transition-state theory on HSE06-D3(BJ)//r2SCAN+rVV10 run on hydroxylated wurtzite ZnO(10-10), with 3.0 terminal OH, 3.0 bridging OH and 3.0 H2O per nm², etch step *Zn + *OH + HF(g) → *Zn-F + H2O(g) (HF turning OH into H2O), 1.34 nm² cell (remark: not checked against measurements; the products lie above the transition state) finished: log10 of the rate constant of crossing the barrier in s⁻¹ (from the adsorbed state, 25 °C) = 9.0, log10 of the rate constant of crossing the barrier in s⁻¹ (from the adsorbed state, 250 °C) = 10.5, log10 of the rate constant of crossing the barrier in s⁻¹ (from the adsorbed state, 600 °C) = 11.3
binary-encounter-Bethe (BEB) theory on G0W0 levels//ωB97X-D3(BJ) run on gaseous In(OH)(Me-amd)2, name: bis(N,N'-dimethylacetamidinato)(hydroxo)indium (remark: not checked against measurements) finished: electron-impact ionization rate coefficient (Maxwellian electrons, kT = 2 eV) = 1.4e-15 m³/s, electron-impact ionization rate coefficient (Maxwellian electrons, kT = 3 eV) = 9.5e-15 m³/s, electron-impact ionization rate coefficient (Maxwellian electrons, kT = 5 eV) = 5.5e-14 m³/s, electron-impact ionization rate coefficient (Maxwellian electrons, kT = 10 eV) = 2.7e-13 m³/s
HSE06 on r2SCAN geometries run on amorphous In-Ga-Zn oxide (In:Ga:Zn = 2:3:1), In atom (bonded to 6 O; 3.80 Å from the defect) at an O vacancy holding one H (charge -1; as H on metal; the missing O was bonded to 1 In and 2 Ga; nearest metals In at 1.8 Å, Ga at 1.8 Å, Ga at 2.4 Å, Zn at 2.8 Å and In at 2.9 Å) (remark: such values missed their lab check, which had only other elements; a learned potential made the glass; metals trap two of the electrons, and in HSE06 such forms are almost never as stable as charge +1) finished: quadrupole coupling C_Q of ¹¹⁵In = -269 MHz
rev-vdW-DF2 run on reaction HfCp(NH)Cl* → HfCpNCl* + H* on Hf/N-terminated HfN(100) (remark: the barrier may be too low, as DFT didn't follow the whole path) finished: N-H distance in the transition state (breaking bond) = 1.41 Å, magnitude of the transition state's imaginary frequency (rigid slab) = 1390 cm-1, net Bader charge on the adsorbate in the transition state = -0.93 e, zero-point correction to the forward barrier = -0.12 eV